{"compound": "monoclinic Sn2Ge3Si7", "space_group": "Pm, monoclinic", "system": "neutral antisite Si on the Sn sublattice (next to 4 Si), 24-atom host supercell, chemical potentials taken from the elemental phases", "method": "SCAN", "remark": "doubtful: it includes the strain energy of another functional's geometry", "ΔEf [eV]": -0.33}
{"compound": "Zr3Ni4Si2", "space_group": "P31m", "system": "neutral Zr vacancy, 27-atom cell, from the pure elements", "method": "r2SCAN meta-GGA", "ΔEf [eV]": 3.81}
{"compound": "tetragonal Rh2InSi", "space_group": "P4/mmm, tetragonal", "system": "neutral antisite Si on the In sublattice, 32-atom host supercell, chemical potentials taken from the elemental phases", "method": "OFR2", "remark": "doubtful: it includes the strain energy of another functional's geometry", "ΔEf [eV]": 0.99}
{"compound": "tetragonal La2Zn5Al3", "space_group": "P-4m2, tetragonal", "system": "neutral interstitial He atom, 30-atom host supercell, chemical potentials taken from the elemental phases", "method": "r²SCAN+SOC", "remark": "doubtful: it includes the strain energy of another functional's geometry", "ΔEf [eV]": 1.85}
{"compound": "monoclinic Cd3Zn2S2Te3", "space_group": "Cm, monoclinic", "system": "neutral antisite S on the Te sublattice (next to 4 Cd), 30-atom host supercell, chemical potentials taken from the elemental phases", "method": "r²SCAN+D3(BJ)-ATM", "ΔEf [eV]": -0.92}
{"compound": "monoclinic Au5Ag2Cu", "space_group": "C2/m, monoclinic", "system": "neutral interstitial Cu, 32-atom host supercell, chemical potentials taken from the elemental phases", "method": "HSE06 hybrid DFT", "remark": "doubtful: it includes the strain energy of another functional's geometry", "ΔEf [eV]": 1.96}
{"compound": "tetragonal Ti2Nb2CN3", "space_group": "P4mm, tetragonal", "system": "neutral antisite C on the N sublattice (site 3 of 3), 32-atom host supercell, chemical potentials taken from the elemental phases", "method": "r2SCAN meta-GGA", "ΔEf [eV]": 0.82}
{"compound": "hexagonal Sc6AgTe2", "space_group": "P-62m, hexagonal", "system": "neutral antisite Ag on the Sc sublattice (4-fold site), 27-atom host supercell, chemical potentials taken from the elemental phases", "method": "r²SCAN+SOC", "remark": "doubtful: it includes the strain energy of another functional's geometry", "ΔEf [eV]": 0.70}
{"compound": "tetragonal LaRhNiSnAs", "space_group": "P4/nmm, tetragonal", "system": "neutral interstitial B atom, 30-atom host supercell, chemical potentials taken from the elemental phases", "method": "HSE06 hybrid DFT", "remark": "doubtful: it includes the strain energy of another functional's geometry", "ΔEf [eV]": 1.35}
{"compound": "tetragonal BaAg2F8", "space_group": "I422, tetragonal", "system": "neutral interstitial O atom, 33-atom host supercell, chemical potentials taken from the elemental phases", "method": "DFT (PBEsol)", "ΔEf [eV]": 1.53}
{"compound": "Hf3TiN4", "space_group": "C2/m", "system": "neutral N vacancy (site 4 of 5), 48-atom cell, from the pure elements", "method": "r2SCAN meta-GGA", "remark": "doubtful", "ΔEf [eV]": 3.38}
{"compound": "rhombohedral Ti2GeN", "space_group": "R-3m, rhombohedral", "system": "neutral Ti monovacancy, 28-atom host supercell, chemical potentials taken from the elemental phases", "method": "DFT (PBEsol)", "ΔEf [eV]": 2.34}
{"compound": "monoclinic In2Ga3AlAs6", "space_group": "P2, monoclinic", "system": "neutral In monovacancy, 24-atom host supercell, chemical potentials taken from the elemental phases", "method": "DFT (PBEsol)", "remark": "doubtful: it relaxed to a cell whose proportions differ from the given one's by over 8%", "ΔEf [eV]": 3.16}
{"compound": "tetragonal NbAgIn2", "space_group": "P4/mmm, tetragonal", "system": "neutral Ag monovacancy, 32-atom host supercell, chemical potentials taken from the elemental phases", "method": "r²SCAN+D3(BJ)", "ΔEf [eV]": 0.85}
{"compound": "orthorhombic Sr5Ag2In", "space_group": "Fmmm, orthorhombic", "system": "neutral Sr monovacancy (4-fold site), 32-atom host supercell, chemical potentials taken from the elemental phases", "method": "r²SCAN+D4", "ΔEf [eV]": 0.80}
{"compound": "orthorhombic Al5Ge", "space_group": "Cmmm, orthorhombic", "system": "neutral antisite Ge on the Al sublattice (site 3 of 3), Al-rich case, periodic cell with 36 atoms", "method": "HSE06 hybrid DFT", "remark": "doubtful: it includes the strain energy of another functional's geometry", "ΔEf [eV]": -0.07}
{"compound": "tetragonal ScHfZr2", "space_group": "P4/mmm, tetragonal", "system": "neutral Sc monovacancy, 32-atom host supercell, chemical potentials taken from the elemental phases", "method": "vdW-DF-cx", "remark": "doubtful: it includes the strain energy of another functional's geometry", "ΔEf [eV]": 2.65}
{"compound": "CaIrSn", "space_group": "P31m", "system": "neutral Ir vacancy (next to 6 Ca and 3 Sn), 27-atom cell, from the pure elements", "method": "r2SCAN meta-GGA", "ΔEf [eV]": 0.46}
{"compound": "tetragonal Tl5Te2Br", "space_group": "I4/mcm, tetragonal", "system": "neutral antisite Te on the Br sublattice, 32-atom host supercell, chemical potentials taken from the elemental phases", "method": "vdW-DF-cx", "remark": "doubtful: it includes the strain energy of another functional's geometry", "ΔEf [eV]": 1.76}
{"compound": "trigonal K3TiNb2O9", "space_group": "P-3m1, trigonal", "system": "neutral Nb monovacancy, 30-atom host supercell, chemical potentials taken from the elemental phases", "method": "r2SCAN meta-GGA", "ΔEf [eV]": 18.04}
{"compound": "CaLa2CBi", "space_group": "P4/mmm", "system": "neutral C vacancy, 30-atom cell, from the pure elements", "method": "r²SCAN+SOC", "remark": "doubtful: it includes the strain energy of another functional's geometry", "ΔEf [eV]": 1.21}
{"compound": "triclinic TlCuTiTe3", "space_group": "P-1, triclinic", "system": "neutral antisite Te on the Ti sublattice, 36-atom host supercell, chemical potentials taken from the elemental phases", "method": "HSE06 hybrid DFT", "remark": "doubtful: it includes the strain energy of another functional's geometry", "ΔEf [eV]": 3.14}
{"compound": "monoclinic MgMnO2", "space_group": "C2/m, monoclinic", "system": "neutral interstitial Li atom, 32-atom host supercell, chemical potentials taken from the elemental phases", "method": "DFT (PBEsol)", "ΔEf [eV]": 2.73}
{"compound": "trigonal ScInGaN3", "space_group": "P3m1, trigonal", "system": "neutral Ga monovacancy (site 2 of 2), 36-atom host supercell, chemical potentials taken from the elemental phases", "method": "SevenNet-0+D3(BJ) (machine-learned potential)", "ΔEf [eV]": 6.44}
{"compound": "monoclinic Na2YScSe4", "space_group": "P2/m, monoclinic", "system": "neutral antisite Y on the Na sublattice (site 1 of 2), 32-atom host supercell, chemical potentials taken from the elemental phases", "method": "DFT (PBEsol)", "ΔEf [eV]": -0.59}
{"compound": "tetragonal CaLaSe2", "space_group": "P4/mmm, tetragonal", "system": "neutral antisite Ca on the La sublattice, 32-atom host supercell, chemical potentials taken from the elemental phases", "method": "r²SCAN+SOC", "remark": "doubtful: it includes the strain energy of another functional's geometry", "ΔEf [eV]": -0.16}
{"compound": "monoclinic Ir3Cu", "space_group": "C2/m, monoclinic", "system": "neutral Ir monovacancy (next to 4 Cu and 8 Ir), Ir-rich case, periodic cell with 36 atoms", "method": "BEEF-vdW", "remark": "doubtful: it includes the strain energy of another functional's geometry", "ΔEf [eV]": 1.50}
{"compound": "rhombohedral BaSrTe2", "space_group": "R-3m, rhombohedral", "system": "neutral Te monovacancy, 28-atom host supercell, chemical potentials taken from the elemental phases", "method": "r²SCAN+rVV10", "remark": "doubtful", "ΔEf [eV]": 4.63}
{"compound": "orthorhombic Ca5TaN4F2", "space_group": "Amm2, orthorhombic", "system": "neutral Ca monovacancy (5-fold site), 36-atom host supercell, chemical potentials taken from the elemental phases", "method": "MACE-MPA-0 (machine-learned potential)", "ΔEf [eV]": -0.96}
{"compound": "rhombohedral InAl2P3", "space_group": "R3, rhombohedral", "system": "neutral P monovacancy (site 3 of 4), 48-atom host supercell, chemical potentials taken from the elemental phases", "method": "MACE-MPA-0+D3(BJ) (machine-learned potential)", "ΔEf [eV]": 2.96}
{"compound": "trigonal LaNiO6At", "space_group": "P312, trigonal", "system": "neutral interstitial Ar atom, 27-atom host supercell, chemical potentials taken from the elemental phases", "method": "DFT (PBEsol)", "remark": "doubtful: the cell isn't fully relaxed", "ΔEf [eV]": 3.15}
{"compound": "orthorhombic Sc2Ni5Cu5", "space_group": "Pmmm, orthorhombic", "system": "neutral Ni monovacancy (next to 5 Cu and 3 Ni), 24-atom host supercell, chemical potentials taken from the elemental phases", "method": "PET-OMat-S (machine-learned potential)", "ΔEf [eV]": 1.29}